Computed values

formula & space group & system & theory & remark & result \\
\hline
3C-SiC (F-43m) with Te on 3.12% of the C sites (1.5×10²¹ cm⁻³) & - & periodic array of neutral dopants, at the undoped r2SCAN lattice, no spin-orbit coupling & TASK on r²SCAN geometries & the same calculation in HSE06 missed its lab check & theoretical doped-minus-undoped band gap difference using the host-like band edges -0.335 eV \\
Gd+Nb co-substituted ZrO$_{2}$ with the tetragonal P42/nmc structure (cation-site fractions: 3.12% Gd, 3.12% Nb) & - & fully relaxed Zr$_{30}$GdNbO$_{64}$ supercell, one special quasi-random structure & HSE & not checked against measurements & average high-frequency dielectric constant ε$_{∞}$ 4.74 \\
wurtzite zinc monoxide & - & copper-hydrogen pair (Cu$_{\mathrm{Zn}}$–H$_{\mathrm{i}}$), lowest-energy configuration for each charge state & HSE & not checked against measurements & relaxation volume in charge state 0 6.8 Å3; dE_f/dε for biaxial strain in the (001) plane, tension positive, q = 0 -107 meV/%; strain sensitivity of the defect formation energy under [100] uniaxial tensile stress, signed minimum over orientations (q = 0) -34 meV/%; highest slope of formation energy vs. tensile strain among defect orientations, uniaxial stress along [100], charge 0 -22 meV/% \\
5-layer stack of WS2 in AbA CaC BcB CaC AbA stacking & - & stacking written from the bottom layer up, anion sites capitalized & DFT-LDA & not checked against measurements & valence band edge referenced to the upper vacuum level -5.369 eV; CBM energy referenced to the top-surface vacuum level -4.410 eV \\
amorphous multicomponent oxide with In, Ga and Zn cations in a mole ratio of 3:1:1 & - & Ga atom (neighbours O at 1.93, 1.94, 1.98 and 1.98 Å; H at 1.74 Å; nearest metal In at 3.12 Å; 1.58 Å from the defect) at an O vacancy holding one H (charge +1; as H on metal; the missing O was bonded to 2 In and 1 Ga; nearest metals Ga at 1.6 Å, In at 2.2 Å, In at 2.6 Å, In at 3.2 Å and In at 3.6 Å) & LAK ΔSCF on r²SCAN geometries & not checked against measurements; a learned potential made the glass; without the cell's charged background, about 0.2 eV higher per unit of positive charge & Ga 2p XPS binding energy shift vs. the mean over Ga atoms in the defect-free film 0.46 eV \\
monoclinic HfO2 & P21/c & N on O's site next to interstitial H, charge +1, spin 1/2, on the O site with 3 Hf at a mean 2.08 Å, about C1 symmetry, nucleus: N with 1 H at 1.03 Å and 3 Hf at 2.17 to 2.50 Å, part of the defect and with the most spin & DD-PBE0 on HSE06 geometries & this charge is never the stable one; the sign means little, as η is near 1 & e²Qq/h (¹⁴N) 4.87 MHz \\
amorphous InGaZnO4 of low density (5.24 g/cm³) & - & - & r²SCAN & a learned potential made the glass & high-frequency dielectric constant 3.68; density 5.24 g/cm³ \\
rhodium monosilicide & Pnma & - & r²SCAN + spin-orbit coupling & not checked against measurements & S$_{F}$, summed over both spins 10.4 Å⁻²; mean Fermi velocity v$_{F}$ 3.64 ×10⁵ m/s; electronic density of states at the Fermi energy, N(E$_{F}$) 0.268 states/(eV atom) \\
β-carborundum & - & hydrogen at the carbon position, 1×10²⁰ cm⁻³ neutral defects, each with 1 unpaired electron and hydrogen relaxed off-center & HSE06 (partly with r²SCAN force constants) + T-matrix and Boltzmann transport & the same calculation in r2SCAN missed its lab check; leaves out scattering by the defect's spin or reorientation; from a small supercell, whose images affect the defect strongly & defect contribution to the mean phonon scattering rate at 2 THz 1.2 ns⁻¹; defect contribution to the mean phonon scattering rate at 3 THz 13 ns⁻¹; defect contribution to the mean phonon scattering rate at 4 THz 210 ns⁻¹; defect contribution to the mean phonon scattering rate at 6 THz 150 ns⁻¹; defect contribution to the mean phonon scattering rate at 8 THz 170 ns⁻¹; defect contribution to the mean phonon scattering rate at 12 THz 120 ns⁻¹ \\
moly disilicide & I4/mmm & sodium diffusing by the vacancy mechanism, substitutional on the Si site, paired with a Si vacancy, chemical potentials limited by the elemental phases or spontaneous vacancy formation, competing compounds neglected & r²SCAN & this method missed its lab check; may not be converged with the cell's size; diffusion in real samples may be far faster & activation energy of diffusion with equilibrium vacancies, Mo-rich 2.77 eV; activation energy of diffusion with equilibrium vacancies, Si-rich 3.47 eV \\
the gas-phase reaction HN(CH3)2 + Si(O)(OSiH3)3 → CH3NHCH2 + Si(OH)(OSiH3)3 & - & second reactant: a molecular model of a non-bridging oxygen, which is an Si-O radical; surface modeled: silica & PW6B95-D3(BJ)//ωB97X-D3(BJ) & not checked against measurements & ΔH$_{rxn}$ at 298 K -123.6 kJ mol⁻¹ \\
gas-phase dissociation HfCpMe → HfMe + Cp & - & - & PBE0-D3(BJ)//ωB97X-D3(BJ) & not checked against measurements & bond dissociation energy (BDE) at 0 K 4.38 eV \\
BCl$_{3}$_ads on molybdenum (111) & - & - & rev-vdW-DF2 & - & shortest Cl–Mo bond length between adsorbate and surface 2.50 angstrom; shortest B–Mo bond length between adsorbate and surface 2.29 angstrom; max. Cl-B bond length (adsorbate) 1.97 angstrom \\
gas-phase reaction Si(OCH3)3(CH2CH2CH3) + cyclo[NHSiH2NHSiH2] → Si(OCH3)2(CH2CH2CH3)(cyclo[NSiH2NHSiH2]) + CH3OH & - & second reactant: a molecular model of a silazane ring of two Si; surface modeled: silicon nitride & ωB97X-D3(BJ) & a structure keeps a stray imaginary mode & H–N bond length (reacting bond, second reactant) 1.00 angstrom; Mayer's bond order for the reacting hydrogen-nitrogen bond in the second-listed reactant 0.96 \\
rhombohedral moly disulfide & - & carbon at the molybdenum position, μ$_{i}$ = μ$_{i}$(pure element) for every species & r²SCAN+rVV10 with HSE06 band edges & not checked against measurements & ΔH$_{f}$ (E$_{F}$ = E$_{VBM}$ + E$_{g}$/2) 7.75 eV; stable charge state q at midgap E$_{F}$ -1 e \\
Pt(111) at a terrace loading of 0.9 Cl/nm² & - & etch step *PtCl + *Cl → PtCl2(g) (the Pt is an adatom, and takes Cl from the terrace), surface unit cell of 1.07 nm² & rev-vdW-DF2//r²SCAN+rVV10 & not checked against measurements; its electronic state is in doubt; the saddle may be that of another motion & activation energy 0.19 eV; E$_{TS}$ − E$_{products}$(ads) 0.11 eV \\
Si$_{0.5}$Ge$_{0.5}$(100)-(2×1) with the dangling bond of every dimer atom saturated by one H & - & N atom (in F2N; bonded to 2 F, and to Ge of the surface) of reacted NF3 (split into F2N (on Ge) and F (on Si)), surface coverage 0.82 nm⁻² & PBEsol ΔSCF on r²SCAN+rVV10 geometries & not checked against measurements; one random arrangement of the alloy; other products may be lower; less sure, as electrons probably drifted into a level that the hole pulls down & shift in N 1s core ionisation energy relative to nitrogen attached to 3 F in NF$_{3}$ gas -7.70 eV \\
breaking of the Si-O bond in a cluster model of SiO$_{2}$, Si(OSiH$_{3}$)$_{3}$-OSiH$_{3}$, on reaction with HF in the aqueous phase & - & associative attack at 1 molar etchant, with 3 more water molecules included explicitly & r²SCAN-D4/SMD//B3LYP-D4 & this method missed its lab check; in ωB97M-V/SMD it lies below a neighboring minimum, so is no barrier from that side & ΔG of TS2 vs. separated reactants (H transfer, 25 °C) 45.9 kJ mol⁻¹; Gibbs free energy change from the isolated reactants to transition state 3 (silicon–oxygen bond scission) at 25 °C 53.5 kJ mol⁻¹ \\
α-cristobalite SiO2(101) with 4.9 Si-H per nm² & - & recoil ejection of O from the surface, outward normal impulse on the oxygen atom, bound to the surface via 2 silicon neighbors and recessed 1.34 Å from the highest atom, 1.63 nm² simulation cell at 0 K & r²SCAN+rVV10 on r²SCAN geometries & not checked against measurements & frozen-geometry removal energy E$_{rem}$ of neutral O 9.57 eV \\
gas-phase reaction W(C6H6)2 → W(cyclo[CCHCHCHCHCH])(C6H6) + H & - & - & a collision-limit estimate on PBE0-D3(BJ) with Lindemann falloff & not checked against measurements & log10 of the upper limit to the rate constant in s⁻¹ at 300 °C in 100 Pa of N$_{2}$ -18.0 \\
amorphous multicomponent oxide with In, Ga and Zn cations in a mole ratio of 4:2:3 & - & O atom (bonded to 2 In and 2 Zn; 3.02 Å from the defect) at an O vacancy (charge 0; the missing O was bonded to 4 In; nearest metals In at 2.2 Å, In at 2.2 Å, In at 2.4 Å, In at 2.4 Å and In at 3.1 Å) & r²SCAN & such values missed their lab check; a learned potential made the glass & C_Q(¹⁷O) 4.22 MHz; asymmetry parameter η of the electric field gradient tensor 0.34 \\
reactant complex of the gas-phase oxidative addition Ru(dmbd)(CO)2 + CH3CH2I → Ru(C2H5)(dmbd)I(CO)2 & - & singlet; dmbd: 2,3-dimethylbutadiene & PBE0-D3(BJ)//ωB97X-D3(BJ) & not checked against measurements & H$_{rel}$ (298 K, separated reactants as zero) -91.1 kJ mol⁻¹ \\
acid dissociation [Ge(C$_{6}$H$_{4}$O$_{2}$)(OH)$_{2}$(H$_{2}$O)] ⇌ [Ge(C$_{6}$H$_{4}$O$_{2}$)(OH)$_{3}$]⁻ + H⁺ in water & - & ligand, in any protonation state: catecholate & ωB97M-V/SMD//B3LYP-D4 with 12 explicit outer waters plus a DLPNO-CCSD(T) correction found without them & the same calculation in ωB97M-V/SMD missed its lab check; the method's mean absolute error on like measurements is 1.9 log units & pKa (25 °C) 3.0 \\
RhCl3 + HCOOH → Rh(HCOO)Cl2 + HCl TS (protolysis, gas phase) & - & singlet pathway & ωB97X-D3(BJ) & - & imag. freq. (abs. value) 163 cm⁻¹; Hirshfeld charge of the first reactant fragment 0.05 e \\